a Tl/AlGaAs$_{2}$ (001) Schottky junction was studied in r²SCAN with HSE06 band edges (remark: this method failed a lab check: a barrier's change between two contacts on one III–V crystal; this method failed a lab check: a barrier's change between two nitrides or other such compounds on Si or Ge), where its Φ$_{Bn}$ equals 1.16 eV and its Φ$_{Bp}$ equals 0.57 eV.
Within DFT (r2SCAN), amorphous SiO$_{2}$/predominantly crystalline HfO$_{2}$ with an oxide layer of 75% barium and 25% gadolinium (remark: a learned potential made the glass) is found to have a V$_{th}$ shift of -1.005 V, an added thickness of 3.059 Å and a per-cation energy referenced to the corresponding crystalline oxide of -1.145 eV.
Within r²SCAN with HSE06 band edges, PtSi on Si(001), with segregated Pd (remark: this method failed its lab check) is found to have a Φ$_{Bn}$ of 0.73 eV and a Φ$_{Bp}$ of 0.39 eV.
Within r²SCAN+rVV10 with HSE06 band edges, HfS$_{2}$ (0001) covered by LaZn (111) (remark: this method failed a lab check: a barrier's change between two metals on one substrate) is found to have a Φ$_{Bn}$ of 0.26 eV and a Φ$_{Bp}$ of 1.59 eV.